Within GGA-PBEsol, Ag2CuAsO4 (No. 82) is found to have a lowest ω_opt(Γ) (< 0 if imaginary) of -61.15 cm^-1.
PtAg3 (No. 221) (+2% uniaxial strain along [111]) was studied in GGA-PBEsol, where its lowest ω_opt(Γ) (< 0 if imaginary) equals 112.7 cm^-1.
Within PET-OMAD-S (machine-learned potential), Sc2InAlC (P4/mmm) is found to have a lowest ω_opt(Γ) (< 0 if imaginary) of 105.5 cm^-1.
In2Sc3N5 (C2/m) was studied in PET-MAD-S 1.6 (machine-learned potential), where its lowest ω_opt(Γ) (< 0 if imaginary) equals 133.4 cm^-1.
Within GGA-PBEsol, Ga5N2As2Sb (No. 160) (-1% biaxial strain in the (0001) plane) (remark: doubtful: differences from other cells or methods may come from unequal k-meshes, smearings or other settings) is found to have a lowest ω_opt(Γ) (< 0 if imaginary) of 32.98 cm^-1.
RbInS2 (I4/mcm) was studied in GGA-PBEsol, where its lowest ω_opt(Γ) (< 0 if imaginary) equals 63.37 cm^-1, its average electronic part of the relative permittivity equals 4.937, its polarization-averaged long-wavelength refractive index equals 2.222 and its signed birefringence (nε − nω) equals 0.304.
Within HSE, ordered Cd0.75Hg0.25Pt (No. 139) is found to have a lowest ω_opt(Γ) (< 0 if imaginary) of 70.31 cm^-1.
Within GGA-PBEsol, ordered Ba0.75Ca0.25Te (No. 65) (+2% biaxial strain in the (001) plane) is found to have a lowest ω_opt(Γ) (< 0 if imaginary) of 41.69 cm^-1, an average electronic part of the relative permittivity of 6.367 and a polarization-averaged long-wavelength refractive index of 2.523.
Within r²SCAN, VGaF6 (No. 148) (+0.75% biaxial strain in the (0001) plane) is found to have a lowest ω_opt(Γ) (< 0 if imaginary) of 131.4 cm^-1.
TiPd5P (No. 123) was studied in r²SCAN, where its lowest ω_opt(Γ) (< 0 if imaginary) equals 96.37 cm^-1.
La3CuSnSe7 (P63) (+2.4% biaxial strain in the (0001) plane) was studied in r²SCAN, where its lowest ω_opt(Γ) (< 0 if imaginary) equals 41.45 cm^-1, its average electronic part of the relative permittivity equals 7.889 and its polarization-averaged long-wavelength refractive index equals 2.809.
ScNiC2 (No. 38) was studied in GGA-PBEsol, where its lowest ω_opt(Γ) (< 0 if imaginary) equals 221.3 cm^-1.
TaAg2Cu3 (No. 99) was studied in HSE, where its lowest ω_opt(Γ) (< 0 if imaginary) equals 70.17 cm^-1.
ThSi2-type YSi2 (-1.5% biaxial strain in the (110) plane) was studied in HSE, where its lowest ω_opt(Γ) (< 0 if imaginary) equals 106.6 cm^-1.
Within r²SCAN, Au3Ag2 (I4/mmm) is found to have a lowest ω_opt(Γ) (< 0 if imaginary) of 44.57 cm^-1.
Within PET-OMAD-S+D3(BJ) (machine-learned potential), HfNb2O7 (Pa-3) is found to have a lowest ω_opt(Γ) (< 0 if imaginary) of 43.37 cm^-1.